## h-BN (P6₃/mmc), -2% biaxial strain in the (0001) plane
HSE06@PBE results
computed band gap Eg: 4.97 eV
experimental value: unstrained BN (h-BN, P63/mmc): band gap 6.1 eV